Computed values

r2SCAN+U predicts that Na2NiGaF7 (Imma) has a volumetric mass density of 3.79 g/cm3. r2SCAN predicts that Y2Au2Zn (Immm) has a volumetric mass density of 9.54 g/cm3, an energy relative to competing phases of 108 meV atom⁻¹, a cohesive energy of 4.04 eV atom⁻¹ and a Fermi-level density of states of 0.80 per eV per atom. r2SCAN+U predicts that the rubidium mercury nickel fluoride Rb₂HgNiF₆ (No. 225) has a volumetric mass density of 5.71 g/cm3 and an energy relative to competing phases of -7 meV atom⁻¹. PBE gives the cesium platinum antimonide Cs₂PtSb₂ (No. 63) a volumetric mass density of 5.65 g/cm3 and a cohesive energy of 2.97 eV atom⁻¹. r2SCAN+rVV10 predicts that U₂O₃Cl₄ (No. 12) has a volumetric mass density of 5.49 g/cm3, an energy relative to competing phases of 46 meV atom⁻¹ and a cohesive energy of 5.57 eV atom⁻¹. r2SCAN+rVV10 gives the copper magnesium nickel oxide CuMgNi₃O₅ (No. 12) a volumetric mass density of 6.23 g/cm3 and a cohesive energy of 4.96 eV atom⁻¹. r2SCAN gives the cerium gold antimonide CeAu₆Sb (No. 225) a volumetric mass density of 14.51 g/cm3, an energy relative to competing phases of 293 meV atom⁻¹, a cohesive energy of 3.50 eV atom⁻¹ and a Fermi-level density of states of 0.91 per eV per atom. r2SCAN predicts that TiP₂S₆ (No. 146) has a volumetric mass density of 2.38 g/cm3, an energy relative to competing phases of 21 meV atom⁻¹ and a cohesive energy of 3.92 eV atom⁻¹.